Within harmonic transition-state theory on rev-vdW-DF2, IrI3(a) → IrI2(a) + I(a) on IrAl(110)-Al/Ir (remark: this method missed its lab check on barriers) is found to have a log10 of the rate constant of the forward reaction in s⁻¹ at 200 °C of 11.6, a log10 of the rate constant of the forward reaction in s⁻¹ at 300 °C of 11.7, a log10 of the rate constant of the forward reaction in s⁻¹ at 400 °C of 11.8 and a base-10 logarithm of the per-site reverse rate constant in s⁻¹ at 300 °C and unit coverages of 8.4.

the reaction CCCCC* → CCC* + C2* on Si-terminated tetragonal WSi2(112) was studied in harmonic transition-state theory on optB88-vdW//rev-vdW-DF2 (remark: the same calculation in rev-vdW-DF2 missed its lab check on barriers; the surface itself rearranges), where its log10 of the rate constant of the forward reaction in s⁻¹ at 200 °C equals -6.4, its log10 of the rate constant of the forward reaction in s⁻¹ at 300 °C equals -2.9, its log10 of the rate constant of the forward reaction in s⁻¹ at 400 °C equals -0.4 and its base-10 logarithm of the per-site reverse rate constant in s⁻¹ at 300 °C and unit coverages equals 2.9.

NH3* → NH2* + H* on Ru(0001) already carrying 9.8 × 10¹⁴ CH/cm² (1.02 nm² cell) was studied in harmonic transition-state theory on RPBE//rev-vdW-DF2 (remark: the barrier may be too high, as the path starts above the reactants' lowest state), where its log10 of the rate constant of the forward reaction in s⁻¹ at 200 °C equals 0.1, its log10 of the rate constant of the forward reaction in s⁻¹ at 300 °C equals 2.2, its log10 of the rate constant of the forward reaction in s⁻¹ at 400 °C equals 3.8 and its base-10 logarithm of the per-site reverse rate constant in s⁻¹ at 300 °C and unit coverages equals 1.9.

Within harmonic transition-state theory on rev-vdW-DF2, the reaction Si(CH3)(N(C(CH3)(NCH(CH3)2))(CH(CH3)2))* → SiN(C(CH3)(NCH(CH3)2))(CH(CH3)2)* + CH3* on Cu(111) (remark: this method missed its lab check on barriers) is found to have a log10 of the rate constant of the forward reaction in s⁻¹ at 200 °C of -0.5, a log10 of the rate constant of the forward reaction in s⁻¹ at 300 °C of 1.8, a log10 of the rate constant of the forward reaction in s⁻¹ at 400 °C of 3.4 and a base-10 logarithm of the per-site reverse rate constant in s⁻¹ at 300 °C and unit coverages of 7.7.